Crystal & Space group & Functional & Result & experiment \\
\hline
monoclinic PtPdLa2Si2 & Pc & r²SCAN & mass per unit volume 7.882 g cm⁻³; ⟨dNN⟩ 2.693 Å; lattice parameter along the a axis 6.047 Å; cell length b 6.044 Å; c-axis length 7.924 Å; angle β between the conventional lattice vectors a and c 112.4 deg & - \\
orthorhombic SnCdAsP & I212121 & r²SCAN & mass per unit volume 5.210 g cm⁻³; ⟨dNN⟩ 2.572 Å; lattice parameter along the a axis 5.930 Å; cell length b 5.936 Å; c-axis length 12.21 Å; average distance from As to its 4 nearest neighbors 2.639 Å & - \\
monoclinic GaAl3Ba2Se8 & Pm & r²SCAN & mass per unit volume 4.284 g cm⁻³; ⟨dNN⟩ 2.536 Å; lattice parameter along the a axis 6.228 Å; cell length b 11.49 Å; c-axis length 6.514 Å; angle β between the conventional lattice vectors a and c 118.5 deg & - \\
monoclinic Hg3ZnMg6S2Te8 & Cm & PBEsol & mass per unit volume 5.073 g cm⁻³; ⟨dNN⟩ 2.672 Å; lattice parameter along the a axis 36.36 Å; cell length b 4.441 Å; c-axis length 7.712 Å; angle β between the conventional lattice vectors a and c 93.94 deg & - \\
Ag2Se2S & C2/m & r²SCAN & mass per unit volume 5.729 g cm⁻³; ⟨dNN⟩ 2.400 Å; lattice parameter along the a axis 16.15 Å; cell length b 4.158 Å; c-axis length 7.019 Å; angle β between the conventional lattice vectors a and c 93.33 deg & - \\
V2WSiGe5 & P1 & r²SCAN & mass per unit volume 8.707 g cm⁻³; ⟨dNN⟩ 2.547 Å; lattice parameter along the a axis 4.767 Å; cell length b 4.771 Å; c-axis length 6.547 Å; average distance from Si to its 10 nearest neighbors 2.671 Å & - \\
orthorhombic ordered In0.5Ga0.5As & Cmmm & HSE06 & mass per unit volume 5.145 g cm⁻³; ⟨dNN⟩ 2.512 Å; lattice parameter along the a axis 10.08 Å; cell length b 10.21 Å; c-axis length 12.58 Å; average distance from As to its 4 nearest neighbors 2.560 Å & - \\
orthorhombic AlLaO3 & Imma & PBEsol & mass per unit volume 6.580 g cm⁻³; ⟨dNN⟩ 2.010 Å; lattice parameter along the a axis 5.340 Å; cell length b 7.540 Å; c-axis length 5.363 Å; average distance from Al to its 6 nearest neighbors 1.900 Å & AlLaO3 (pseudocubic perovskite, R-3c): density = 6.51 g/cm³ (single crystal, 298 K) \\
tetragonal GaAl5AgSr & P4mm & r²SCAN & mass per unit volume 4.111 g cm⁻³; ⟨dNN⟩ 2.696 Å; lattice parameter along the a axis 4.382 Å; c-axis length 8.417 Å; average distance from Al to its 5 nearest neighbors 2.683 Å; average distance from Ga to its 5 nearest neighbors 2.611 Å & - \\
monoclinic AuLa2Si2 & C2/m & r²SCAN & mass per unit volume 7.274 g cm⁻³; ⟨dNN⟩ 2.737 Å; lattice parameter along the a axis 11.34 Å; cell length b 4.390 Å; c-axis length 11.06 Å; angle β between the conventional lattice vectors a and c 118.3 deg & - \\
TaTiVSnS8 & P2/m & r²SCAN+D3(BJ) & mass per unit volume 4.481 g cm⁻³; ⟨dNN⟩ 2.445 Å; lattice parameter along the a axis 6.061 Å; cell length b 3.460 Å; c-axis length 11.57 Å; angle β between the conventional lattice vectors a and c 90.38 deg & - \\
orthorhombic TcTlCsFCl5 & Imm2 & r²SCAN & mass per unit volume 4.264 g cm⁻³; ⟨dNN⟩ 2.504 Å; lattice parameter along the a axis 7.009 Å; cell length b 7.259 Å; c-axis length 9.665 Å; average distance from Cs to its 12 nearest neighbors 3.528 Å & - \\
tetragonal TlLa5S4 & I4/m & r²SCAN & mass per unit volume 6.203 g cm⁻³; ⟨dNN⟩ 2.951 Å; lattice parameter along the a axis 9.552 Å; c-axis length 6.028 Å; average distance from S to its 6 nearest neighbors 3.000 Å & - \\
monoclinic Ga2Al2Pd2Sc3 & Pm & r²SCAN & mass per unit volume 5.676 g cm⁻³; ⟨dNN⟩ 2.660 Å; cell length b 4.023 Å; c-axis length 6.745 Å; angle β between the conventional lattice vectors a and c 119.6 deg; average distance from Ga to its 4 nearest neighbors 2.653 Å & - \\
tetragonal AgTl5O2S & P4/mmm & r²SCAN & mass per unit volume 7.824 g cm⁻³; ⟨dNN⟩ 2.535 Å; lattice parameter along the a axis 5.086 Å; c-axis length 9.794 Å; average distance from Tl to its 2 nearest neighbors 2.672 Å & - \\
triclinic Sn2Rb2KCl8 & P-1 & r²SCAN & mass per unit volume 2.281 g cm⁻³; ⟨dNN⟩ 2.794 Å; lattice parameter along the a axis 8.454 Å; cell length b 8.963 Å; c-axis length 9.266 Å; average distance from Sn to its 6 nearest neighbors 2.762 Å & - \\